r2SCAN and r2SCAN+rVV10 run on Ba2BiAlTe5 in No. 36 finished: optical dielectric constant = 8.64, lattice contribution to the static dielectric constant = 13.1, refr. index = 2.94, birefringence δ = 0.295, sub-bandgap reflectance = 0.242, electronic part of the polarisability (α_el) = 55.5 Å³ per formula unit
r2SCAN and r2SCAN+rVV10 run on Cs2Hg3I8·H2O in No. 8 finished: optical dielectric constant = 4.29, lattice contribution to the static dielectric constant = 4.83, refr. index = 2.07, birefringence δ = 0.078, sub-bandgap reflectance = 0.122, electronic part of the polarisability (α_el) = 72.9 Å³ per formula unit
HSE06 run on antifluorite dimagnesium plumbide finished: optical dielectric constant = 20.0, refr. index = 4.47, birefringence δ = 0.000, sub-bandgap reflectance = 0.402, electronic part of the polarisability (α_el) = 16.4 Å³ per formula unit
r2SCAN and r2SCAN+rVV10 run on molybdenum sulfoselenide in No. 164 finished: optical dielectric constant = 12.3, lattice contribution to the static dielectric constant = 0.21, refr. index = 3.51, birefringence δ = 1.474, sub-bandgap reflectance = 0.310, electronic part of the polarisability (α_el) = 11.1 Å³ per formula unit
HSE06 run on BaGeSe2 in Pmc21 finished: optical dielectric constant = 7.97, refr. index = 2.82, birefringence δ = 0.514, sub-bandgap reflectance = 0.227, electronic part of the polarisability (α_el) = 19.2 Å³ per formula unit
HSE06 run on WMoSe4 in No. 187 finished: optical dielectric constant = 11.9, refr. index = 3.45, birefringence δ = 1.340, sub-bandgap reflectance = 0.304, electronic part of the polarisability (α_el) = 23.2 Å³ per formula unit
HSE06 run on KAuSe in No. 63 finished: optical dielectric constant = 4.64, refr. index = 2.16, birefringence δ = 0.480, sub-bandgap reflectance = 0.134, electronic part of the polarisability (α_el) = 11.2 Å³ per formula unit
r2SCAN and HSE06 run on LaPtCrO6 in P-31c finished: optical dielectric constant = 8.87, lattice contribution to the static dielectric constant = 19.3, refr. index = 2.98, birefringence δ = 1.099, sub-bandgap reflectance = 0.247, electronic part of the polarisability (α_el) = 20.2 Å³ per formula unit
HSE06 run on CuInSnS4 in No. 74 finished: optical dielectric constant = 7.43, refr. index = 2.73, birefringence δ = 0.027, sub-bandgap reflectance = 0.215, electronic part of the polarisability (α_el) = 23.7 Å³ per formula unit
HSE06 run on BaMg2P2 in P-3m1 finished: optical dielectric constant = 7.10, refr. index = 2.66, birefringence δ = 0.042, sub-bandgap reflectance = 0.206, electronic part of the polarisability (α_el) = 19.9 Å³ per formula unit
HSE06 run on MgGeTeO6 in No. 163 finished: optical dielectric constant = 3.37, refr. index = 1.84, birefringence δ = 0.185, sub-bandgap reflectance = 0.087, electronic part of the polarisability (α_el) = 10.3 Å³ per formula unit
r2SCAN+U and HSE06 run on Na2CrH2F8 in No. 12 finished: optical dielectric constant = 2.12, lattice contribution to the static dielectric constant = 3.63, refr. index = 1.46, birefringence δ = 0.018, sub-bandgap reflectance = 0.035, electronic part of the polarisability (α_el) = 9.14 Å³ per formula unit